* Ru4Al3P [Pmmm]: r2SCAN Ru 4d orbital occupancy per atom 7.6, centroid of the occupied Ru 4d PDOS (EF = 0) -2.48 eV, Al 3p orbital occupancy per atom 2.0, centroid of the occupied Al 3p PDOS (EF = 0) -4.04 eV, P 3p orbital occupancy per atom 3.2, centroid of the occupied P 3p PDOS (EF = 0) -5.59 eV
* NaZn2GaSe4 [No. 121]: r2SCAN+rVV10 Zn 3d orbital occupancy per atom 10, VBM-referenced center of mass of the occupied Zn 3d partial DOS -6.26 eV, Ga 4s orbital occupancy per atom 1.0, VBM-referenced center of mass of the occupied Ga 4s partial DOS -7.21 eV, Ga 4p orbital occupancy per atom 1.7, Se 4p orbital occupancy per atom 4.9
* Rh2GaAl [P4/mmm]: r2SCAN Al 3p orbital occupancy per atom 2.0, centroid of the occupied Al 3p PDOS (EF = 0) -5.00 eV
* Cu5GaGe [No. 63]: r2SCAN Ge 4s orbital occupancy per atom 1.5, centroid of the occupied Ge 4s PDOS (EF = 0) -9.02 eV, Ge 4p orbital occupancy per atom 3.3, centroid of the occupied Ge 4p PDOS (EF = 0) -3.87 eV
* La2Rh3In5 [Cmc21]: r2SCAN In 5s orbital occupancy per atom 1.1, centroid of the occupied In 5s PDOS (EF = 0) -5.70 eV, In 5p orbital occupancy per atom 1.9, centroid of the occupied In 5p PDOS (EF = 0) -2.73 eV
* C7H2Ag2O6 [C2/c]: r2SCAN+rVV10 Ag 4d orbital occupancy per atom 9.9, VBM-referenced center of mass of the occupied Ag 4d partial DOS -1.82 eV, H 1s orbital occupancy per atom 0.6, VBM-referenced center of mass of the occupied H 1s partial DOS -6.67 eV, C 2p orbital occupancy per atom 2.1, VBM-referenced center of mass of the occupied C 2p partial DOS -6.00 eV
* La3Mg [No. 139]: r2SCAN La 5d orbital occupancy per atom 2.5, centroid of the occupied La 5d PDOS (EF = 0) -0.87 eV, La 4f orbital occupancy per atom 0.1, centroid of the occupied La 4f PDOS (EF = 0) -0.58 eV
* Ca2ScRh7P3 [I-4m2]: r2SCAN Sc 3d orbital occupancy per atom 1.8, centroid of the occupied Sc 3d PDOS (EF = 0) -2.33 eV, Rh 4d orbital occupancy per atom 8.4, centroid of the occupied Rh 4d PDOS (EF = 0) -2.55 eV, P 3p orbital occupancy per atom 3.6, centroid of the occupied P 3p PDOS (EF = 0) -4.61 eV
* Sc2V4Zn3C3 [C2/c]: r2SCAN C 2p orbital occupancy per atom 3.3, centroid of the occupied C 2p PDOS (EF = 0) -3.90 eV
* Tl3Cu3Ta2S8 [No. 5]: r2SCAN+rVV10 Tl 6s orbital occupancy per atom 1.9, VBM-referenced center of mass of the occupied Tl 6s partial DOS -4.49 eV, Tl 6p orbital occupancy per atom 0.9, Cu 3d orbital occupancy per atom 9.6, VBM-referenced center of mass of the occupied Cu 3d partial DOS -2.07 eV, Ta 5d orbital occupancy per atom 3.8
* Cu2FeIrO4 [No. 164]: r2SCAN+U Cu 3d orbital occupancy per atom 9.6, VBM-referenced center of mass of the occupied Cu 3d partial DOS -1.98 eV, Fe 3d orbital occupancy per atom 5.7, VBM-referenced center of mass of the occupied Fe 3d partial DOS -7.44 eV, Ir 5d orbital occupancy per atom 7.2, VBM-referenced center of mass of the occupied Ir 5d partial DOS -2.33 eV
* C8H7ClO3 [P21]: r2SCAN+rVV10 Cl 3p orbital occupancy per atom 5.1, VBM-referenced center of mass of the occupied Cl 3p partial DOS -2.89 eV
* urea (CH4ON2): r2SCAN+rVV10 C 2p orbital occupancy per atom 1.7, VBM-referenced center of mass of the occupied C 2p partial DOS -5.84 eV, H 1s orbital occupancy per atom 0.5, VBM-referenced center of mass of the occupied H 1s partial DOS -7.42 eV, O 2p orbital occupancy per atom 4.8, VBM-referenced center of mass of the occupied O 2p partial DOS -2.49 eV
* KInAl2Cl8 [No. 148]: r2SCAN+rVV10 Cl 3p orbital occupancy per atom 5.5, VBM-referenced center of mass of the occupied Cl 3p partial DOS -2.10 eV
* ZnMnO3 [No. 12]: r2SCAN+U Zn 3d orbital occupancy per atom 9.9, VBM-referenced center of mass of the occupied Zn 3d partial DOS -4.66 eV, Mn 3d orbital occupancy per atom 4.8, VBM-referenced center of mass of the occupied Mn 3d partial DOS -3.88 eV, O 2p orbital occupancy per atom 5.1, VBM-referenced center of mass of the occupied O 2p partial DOS -2.98 eV
* CaAu4Zn2 [No. 139]: r2SCAN Au 5d orbital occupancy per atom 9.8, centroid of the occupied Au 5d PDOS (EF = 0) -4.80 eV, Zn 3d orbital occupancy per atom 10, centroid of the occupied Zn 3d PDOS (EF = 0) -7.68 eV